| crystal | symmetry | system | functional | remark | result |
|---|---|---|---|---|---|
| AuIn2Te | No. 166 | 197Au Mössbauer spectrum | r²SCAN+rVV10 | - | quadrupole splitting ΔE_Q of Au 0.30 mm/s; main component V_zz of the EFG tensor at Au 2.82 ×10²¹ V/m²; EFG asymmetry (Au) 0.01 |
| beta-magnesium molybdate | - | substitutional Tb impurity at the Mg site (Tb_{Mg}), 4i site at (0.2, 0, 0.36), under the growth conditions most favorable for the defect | r²SCAN with HSE06 band edges | further charges may be stable | defect formation enthalpy with the Fermi energy at midgap 0.13 eV |
| CoS2 | Pnnm | - | r²SCAN + SOC | - | μ_orb of Co (spins ∥ a) 0.025 μB |
| Zr2IrAu | No. 38 | - | r2SCAN meta-GGA | - | main component V_zz of the EFG tensor at Ir 21.7 ×10²¹ V/m²; EFG asymmetry (Ir) 0.54; size of the Ir NMR quadrupolar coupling C_Q 428 MHz; highest pure quadrupole resonance frequency of iridium 224 MHz; main component V_zz of the EFG tensor at Au 33.5 ×10²¹ V/m²; EFG asymmetry (Au) 0.15 |
| HfTi5Mn4 | No. 123 | - | r2SCAN meta-GGA | - | Curie temp. 718 K; T_ord (mean field) 983 K; Θ_CW 980 K; spin wave (SW) bandwidth W_SW 432 meV |
| CrSi/6H-SiC(0001) interface | - | - | r2SCAN meta-GGA | - | γ_int 1.99 J/m2 |
| Li(110)/Mo2C(101) interface | - | - | r²SCAN+rVV10 | - | work of separation 2.43 J/m2; adhesion work (no more than twice the surface energy of the metal) 1.10 J/m2; Young's contact angle 0 degrees |
| CaNiO3 | No. 186 | holes | HSE06 + SOC | - | S (600 K, doping 1e+18 cm⁻³) 687 μV/K; S (600 K, doping 1e+19 cm⁻³) 489 μV/K; S (600 K, doping 1e+20 cm⁻³) 298 μV/K; S (600 K, doping 1e+21 cm⁻³) 161 μV/K |
| K2CoO3 | No. 63 | - | r2SCAN meta-GGA | - | Néel temperature 41 K; T_ord (mean field) 79 K; Θ_CW -83 K; spin wave (SW) bandwidth W_SW 14 meV; maximum magnon velocity 5.9 km/s; smallest spin wave velocity 1.9 km/s |
| Fe5Pt4Au | No. 123 | - | r2SCAN meta-GGA | - | main component V_zz of the EFG tensor at Au 0.91 ×10²¹ V/m²; EFG asymmetry (Au) 0.00; size of the Au NMR quadrupolar coupling C_Q 12.1 MHz; highest pure quadrupole resonance frequency of gold 6.04 MHz |
| La6MgGe2S14 | No. 143 | electrons | HSE06 + SOC | - | S (900 K, doping 1e+21 cm⁻³) -96 μV/K |
| Cu2AgAu | Cm | - | r2SCAN meta-GGA | - | main component V_zz of the EFG tensor at Au 6.66 ×10²¹ V/m²; EFG asymmetry (Au) 0.61; size of the Au NMR quadrupolar coupling C_Q 88.1 MHz; highest pure quadrupole resonance frequency of gold 46.7 MHz |